First-principles data

r2SCAN+rVV10 predicts that the 121Sb Mössbauer spectrum of K3In2Sb3 (space group Cmcm) has a mean isomer shift against InSb of -0.10 mm/s.
r2SCAN+rVV10 predicts that Sb-121 Mossbauer data on magnesium tin antimonide MgSnSb (space group Cm, monoclinic) has a mean isomer shift against InSb of 0.79 mm/s.
r2SCAN+rVV10 gives Sb-121 Mossbauer data on lithium cerium antimonide LiCeSb$_2$ (space group P4/nmm, tetragonal) a mean isomer shift against InSb of 0.20 mm/s.
r2SCAN+rVV10 predicts that Sb-121 Mossbauer data on silver antimonide AgSb$_2$ (space group P2$_1$/c, monoclinic) has a mean isomer shift against InSb of -1.03 mm/s.
r2SCAN gives Sb-121 Mossbauer data on hafnium titanium palladium antimonide HfTi$_2$Pd$_4$Sb$_4$ (space group I$\bar{4}$2m, tetragonal) a mean isomer shift against InSb of 1.74 mm/s.
r2SCAN+rVV10 predicts that Sb-121 Mossbauer data on barium scandium antimonide Ba$_3$ScSb$_3$ (space group P2$_1$/c, monoclinic) has a mean isomer shift against InSb of 1.15 mm/s.
r2SCAN+rVV10 predicts that the 121Sb Mössbauer spectrum of Ca2OSb2SrYb (space group I4mm, tetragonal) has a mean isomer shift against InSb of 1.81 mm/s.
r2SCAN+rVV10 predicts that Sb-121 Mossbauer data on Sb$_2$AsP (space group Pm, monoclinic) has a mean isomer shift against InSb of -3.47 mm/s.
r2SCAN predicts that Sb-121 Mossbauer data on zirconium titanium platinum antimonide Zr$_2$TiPt$_4$Sb$_4$ (space group I$\bar{4}$2m, tetragonal) has a mean isomer shift against InSb of 1.69 mm/s.
r2SCAN gives Sb-121 Mossbauer data on strontium palladium antimonide Sr$_2$Pd$_4$Sb$_3$ (space group Cmce, orthorhombic) a mean isomer shift against InSb of 0.38 mm/s.
r2SCAN predicts that Sb-121 Mossbauer data on Ca$_3$Y$_2$Sb$_3$O$_{14}$ (space group C2/m, monoclinic) has a mean isomer shift against InSb of 8.48 mm/s.
r2SCAN predicts that Sb-121 Mossbauer data on Sr$_2$Pd$_4$GeSb$_3$ (space group P$\bar{4}$m2, tetragonal) has a mean isomer shift against InSb of 1.02 mm/s.